r2SCAN gives LaAu5Sb2 in R3, #146 a mass density of 12.50 g/cm³, a signed distance to the hull of all other phases (positive above) of 68 meV atom⁻¹, a cohesive energy (E_coh) of 3.66 eV per atom and a DOS at EF of 0.35 per eV per atom.

PBE gives Zn3In2S6 in P3m1, #156 a mass density of 4.19 g/cm³, a signed distance to the hull of all other phases (positive above) of 68 meV atom⁻¹, a cohesive energy (E_coh) of 3.03 eV per atom and a DOS at EF of 0.01 per eV per atom. When Zn3In2S6 (hexagonal) is measured, the density is 4.23 g/cm³.

r2SCAN gives Heusler Co2TiAl a mass density of 6.49 g/cm³, a cohesive energy (E_coh) of 5.04 eV per atom and a DOS at EF of 0.25 per eV per atom.

PBE predicts that Mg2Hf7Os3Rh6 in P-3m1, #164 has a volume of 17.0 Å³/atom.

HSE06 predicts that KScW2O8 in P-3m1 has a calculated min. direct gap of 5.88 eV, a mass density of 4.47 g/cm³ and a signed distance to the hull of all other phases (positive above) of -13 meV atom⁻¹.

PBE predicts that NaHgSb in P63/mmc has a volume of 30.6 Å³/atom.

r²SCAN+rVV10 predicts that SnTe2 in P-3m1, #164 has a calculated electronic band gap of 0.00 eV.

r²SCAN+rVV10 predicts that 1,3,5-triazine (C3H3N3) in R-3c, #167 has a mass density of 1.52 g/cm³ and a cohesive energy (E_coh) of 4.87 eV per atom.

r²SCAN+rVV10 predicts that Bi2O2Se in I4/mmm has an incompressibility of 91 GPa.

r2SCAN gives high-temperature CuCN a volume of 16.3 Å³/atom.

r2SCAN predicts that Y4ScNi2Bi in I4/mcm, #140 (element: F) has an unsigned volume change on fluorine uptake, per atom taken up of 5.1 Å³.

r2SCAN gives CsSrBi in Pnma, #62 a net magnetization of 0.00 Bohr magnetons per atom.

r²SCAN linear response, Monte Carlo gives Li5Ni3O8 in Cm (transition: Néel) an AFM transition temperature T_N from linear-response Jij of 121 K.

PBE predicts that SrAl2Te4 in I422, #97 has a mass density of 4.54 g/cm³, a signed distance to the hull of all other phases (positive above) of 13 meV atom⁻¹ and a cohesive energy (E_coh) of 3.43 eV per atom.

r2SCAN predicts that Ni3Ge(BO3)2(CO3)2 in R-3, #148 (substrate: sapphire(0001)) has an epitaxial strain on sapphire(0001) (best simple lattice match) of 4.1 %, an ε_misfit (best symmetry-preserving match on α-Al₂O₃(0001)) of 4.1 %, a film strain on (0001) sapphire in the best-matching simple epitaxial relationship with symmetry preserved of 4.1 % and a MCIA on α-Al₂O₃(0001) (mismatch ≤ 2%) of 235 Å².

r²SCAN+U gives MnF3 in P21/c, #14 a signed distance to the hull of all other phases (positive above) of -73 meV atom⁻¹.

r²SCANh gives LuCuO2 in P63/mmc a ΔHf of -2.62 eV per atom.

r2SCAN predicts that K2NaWF6 in Fm-3m, #225 (remark: the magnetic order is undecided) has a site magnetic moment (max.) of 1.44 μB, a magnetization of 0.00 T and an E(lowest non-FM order) − E(FM) of 0.0 meV per magnetic atom.

r2SCAN predicts that scheelite SrWO4 in I41/a, #88 has a mass density of 6.33 g/cm³, a signed distance to the hull of all other phases (positive above) of -122 meV atom⁻¹ and a cohesive energy (E_coh) of 6.41 eV per atom. In the lab, it shows a density of 6.372 g/cm³ (tetragonal, X-ray).

r2SCAN gives VCoP in Pnma a volume of 11.4 Å³/atom.

r2SCAN predicts that TaCo2PH in Cmcm has a mass density of 10.87 g/cm³, a cohesive energy (E_coh) of 4.98 eV per atom and a DOS at EF of 0.539 per eV per atom.

r²SCAN+rVV10 gives K2Ta3Cl9 in C2/m a ΔHf of -1.81 eV per atom.

r2SCAN gives MgCN2 in I-42d a volume of 13.8 Å³/atom.

r2SCAN predicts that BaSi3P2Se4 in C2, #5 has a net magnetization of 0.00 Bohr magnetons per atom.